DFT results

formula, symmetry, case, functional, remark, surface energy per unit area [J/m²]
Mg3NiTi4O12, R-3, (10-11) surface, r²SCAN, -, 1.34
SrCu2MnN2, P4/nmm, (110) surface, r²SCAN, -, 1.14
La2OsC, P4/mbm, (110) surface, r²SCAN, -, 0.80
orthorhombic Cs2AgAsTe4(0 1 2), Fddd, -, r²SCAN+rVV10, -, 0.25
monoclinic GdAg12Cd11Ga12AsTe35(1 1 -1), Cm, -, r²SCAN+rVV10, -, 0.46
hexagonal YPtAs(10-12), P-6m2, -, r²SCAN, -, 1.25
Li16Zn8Al16Se39, P1, (11-1) surface, r²SCAN+rVV10, -, 0.70
orthorhombic Y3AuO6(1 3 1), Cmmm, -, PBEsol, -, 1.23
hexagonal CsAgPt3Se4(0001), P6/mmm, -, r²SCAN+rVV10, may be polar, 0.38
CeThO4, P63mc, (10-13) surface, r²SCAN+rVV10, may be polar, 1.64
Ta2NbCo3Si3, Pnma, "(011) surface, no spin", r²SCAN, -, 2.89
orthorhombic Y5Si4(1 2 1), Pnma, -, LDA, -, 1.44
Hf2V2Si3, P21/c, (100) surface, r²SCAN, -, 2.26
hexagonal PaCuSi(20-23), P63/mmc, -, r²SCAN, -, 1.86
hexagonal LaBr3(10-10), -, -, r²SCAN+rVV10, -, 0.23
trigonal Si3O3(PO4)2(01-12), P-3c1, -, r²SCAN+rVV10, -, 1.64
Pd3AgAu5, P31m, (11-21) surface, r²SCAN, -, 1.09
RbBaPtAu2, Cmcm, (010) surface, r²SCAN, -, 0.12
monoclinic Th3TeO8(0 0 1), Cm, -, r²SCAN+rVV10, -, 0.85
CsRbGdLuO4, P2/m, (111) surface, r²SCAN+rVV10, -, 0.63
orthorhombic Zn2InNbN4(0 1 0), Pmn21, -, r²SCAN+rVV10, -, 1.12
trigonal LiScCo2Sn2(0001), P-3m1, -, r²SCAN, -, 0.46
NbFeSi2, Pbam, (111) surface, r²SCAN, -, 2.23
hexagonal NbMnSi(11-21), P-62m, -, r²SCAN, -, 2.02